First-principles data

Calculations on cubic antiperovskite Sr₃PbO with DFT-r2SCAN yield a softest optical mode frequency at q = 0 (negative if unstable) of 67.17 cm⁻¹.

With MACE-MPA-0+D3(BJ) (machine-learned potential), we obtain for Ca3Sb2S4Te2 in R-3m (+0.75% biaxial strain in the (0001) plane) a softest optical mode frequency at q = 0 (negative if unstable) of 30.40 cm⁻¹.

With PET-MAD-S 1.6 (machine-learned potential), we obtain for CuInSn in R-3m a volume per atom of 21.5 A^3/atom.

Calculations on rhombohedral Li₄BaAs₂ in R3̄m with DFT-HSE06 yield a calculated lowest direct bandgap of 1.794 eV.

With PET-OMAD-S (machine-learned potential), we obtain for monoclinic ZnAu₂Al in Cm a B_0 of 121 GPa.

With DFT-HSE06, we obtain for tetragonal ordered Sr₀.₅Ca₁.₅Ga in P4mm a formation energy of -0.28 eV atom⁻¹.

Calculations on orthorhombic ordered Ba₀.₅Ca₀.₅MgAu₂Sn in C222 with PET-MAD-S 1.6 (machine-learned potential) yield a B_0 of 65 GPa.

With DFT-r2SCAN, we obtain for cubic Rh₂CuGa in Fm3̄m (remark: without LO-TO splitting) a top zone-centre optical mode of 233 cm⁻¹.